Simulation summary

A Mn_Ga-Si_Ga pair in wurtzite GaN (space group P63mc) (charge +1, spin 2, about Cs symmetry, nucleus: Si with 4 N at 1.75 to 1.79 Å, part of the defect, 3.2 Å from the atom with the most spin) was studied in PBEsol on HSE06 geometries (remark: the isotropic part lacks core polarization), where its isotropic ²⁹Si hyperfine coupling a equals -3.94 MHz and its axial ²⁹Si hyperfine coupling b (A∥ = a + 2b) equals -0.43 MHz.
Within rev-vdW-DF2, an ordered monolayer of the thiol C8H18S (R-SH → RS* + ½ H2, R = octyl) on clean ZrN(100) surface (packing density 3.18 molecules/nm², 1 per supercell) (remark: this kind of calculation missed its lab check) is found to have a monolayer thickness (from the uncoated surface's top atom to the molecules', not counting H) of 8.0 Å.
The point defect V_O in zircon (ZrSiO4) (charge +1, spin 1/2, about Cs symmetry, nucleus: Si with 3 O at 1.61 Å, with the most spin) was studied in DD-PBE0 on HSE06 geometries (remark: this charge is never the stable one; the isotropic part lacks core polarization), where its isotropic ²⁹Si hyperfine coupling a equals -493 MHz and its axial ²⁹Si hyperfine coupling b (A∥ = a + 2b) equals -40.8 MHz.
The recoil ejection of H from the surface of initially clean W(110) with 10.6 H atoms added per nm² (outermost H atom with 3 H-W bonds to the surface, 3.454 eV recoil along the outward surface normal, 0.85 nm² cell, 0 K, single trajectory) was studied in r2SCAN molecular dynamics, where its magnetic moment within the H's atomic spheres (at 2.15 fs) equals 0.00 μB, its magnetic moment within the H's atomic spheres (at 4.65 fs) equals 0.00 μB, its magnetic moment within the H's atomic spheres (at 7.95 fs) equals 0.00 μB, its magnetic moment within the H's atomic spheres (at 12.65 fs) equals 0.32 μB and its magnetic moment within the H's atomic spheres (at 18.82 fs) equals 0.35 μB.
a Si dangling bond back-bonded to three O atoms near the interface of SiO2 on Si0.5Ge0.5(001) strained to Si (3.6 Å into the amorphous SiO2 from interface 2, total charge 0, reaction: Si• + H2S → Si-SH + H) was studied in HISS (remark: one path at one site in one model; not checked against measurements), where its energy of the initial state relative to the neutral dangling bond alone and H2S in the gas equals 0.07 eV, its energy of the transition state relative to the neutral dangling bond alone and H2S in the gas equals 0.28 eV and its energy of the final state relative to the neutral dangling bond alone and H2S in the gas equals 0.12 eV.
Within PBEsol ΔSCF on HSE06 geometries, an O atom (bonded to 2 Al at 1.85 to 1.93 Å and 2 Ga at 2.09 to 2.23 Å; 2.7 Å from the defect's centre; 1.2 Å into the amorphous Al2O3 from the interface) at interstitial H (charge +1; 0.1 Å into the amorphous Al2O3 from the interface) in a stack of Al2O3 (amorphous) on Ga2O3(-201) (β phase) (remark: atoms' shifts narrowly missed their lab check; one small model of the interface; the glass has partly ordered; includes this model's interface dipole) is found to have a core-level O 1s binding-energy shift (relative to the mean line inside the β-Ga2O3 without the defect) of 0.93 eV, an initial-state part of the O 1s shift (relative to the mean line inside the β-Ga2O3 without the defect) of 0.62 eV and a final-state (screening) part of the O 1s shift (relative to the mean line inside the β-Ga2O3 without the defect) of 0.31 eV.
Within optB88-vdW on rev-vdW-DF2 geometries, an ordered monolayer of the alkene C6H12 (Si-H* + R-CH=CH2 → Si-CH2CH2R*, R = butyl) on Si(110), with one H on each top Si atom (4.79 molecules per nm², 2 per cell) (remark: not checked against measurements) is found to have a reaction energy per molecule (from the uncoated surface and the gas, negative if favourable) of -1.78 eV.
Within r2SCAN+rVV10 on rev-vdW-DF2 geometries, an ordered monolayer of the phosphonic acid C6H6F9O3P (R-PO(OH)2 → RPO3H* + ½ H2, R = 1H,1H,2H,2H-perfluorohexyl) on bare TiN(100) (2.8 molecules per nm², 1 per cell) (remark: this kind of calculation missed its lab check; such changes were mostly too negative) is found to have a change in work function on coating of 0.61 eV.
Within r2SCAN+rVV10, HNMe2 adsorbed on α-cristobalite SiO2(101) with 4.9 Si-H per nm² (associative (non-dissociative) adsorption at 0.61 nm⁻²) (remark: not checked against measurements) is found to have an adsorption energy (negative if bound) of -0.43 eV.
adsorbed NO on the Al/Ru-terminated (110) surface of RuAl (periodic surface cell of 1.01 square nanometres) was studied in optB88-vdW//rev-vdW-DF2 (remark: not checked against measurements; at best metastable in rev-vdW-DF2), where its mean adsorption energy per adsorbate (negative if bound) (9.9 per nm²) equals -2.43 eV and its mean adsorption energy per adsorbate (negative if bound) (15.8 per nm²) equals -1.66 eV.
Within DFT-r2SCAN, a Zn atom (bonded to 4 O and 1 H; to 4 O without the defect; 2.20 Å from the defect) at interstitial H (charge -1; as H on metal; nearest metals Zn at 1.6 Å, Zn at 2.2 Å, Zn at 2.4 Å, Zn at 2.8 Å and Ga at 2.8 Å) in amorphous Ga-Zn oxide (Ga:Zn = 1:1) (remark: such values missed their lab check; a learned potential made the glass; usually not the lowest form at this charge; includes a lasting rearrangement of the glass) is found to have a quadrupole coupling C_Q of ⁶⁷Zn of -34.6 MHz and a field-gradient asymmetry η of 0.88.
Within HSE06 ΔSCF on r2SCAN+rVV10 geometries, a Ti atom (in Cl3Ti; bonded to 3 Cl, and to 3 O of the surface) of reacted TiCl4 (split into Cl3Ti (on In and O) and Cl (on In)) on bare bixbyite In2O3(111) (coverage 0.56 per nm²) (remark: not checked against measurements; other products may be lower; less sure, as electrons probably drifted into a level that the hole pulls down; less sure for a transition metal in a compound) is found to have a core-level Ti 2p3/2 binding-energy shift (relative to Ti bonded to 4 Cl in gaseous TiCl4) of -1.76 eV.